When *CH3CH2CH → *CH3CH2C + *H over Ir(100) is calculated with rev-vdW-DF2 (remark: not checked against measurements), the ΔEr (each adsorbed species calculated separately) is -0.82 eV.
We ran r2SCAN+rVV10//rev-vdW-DF2 on the reaction HF* → F* + H* on Rh(111) precovered with 11.9 F per nm² (1.01 nm² cell) (remark: not checked against measurements; an adsorbed state may be short-lived; the slab's lower magnetic state isn't used) and found that its ΔEr (each adsorbed species calculated separately) is 2.19 eV.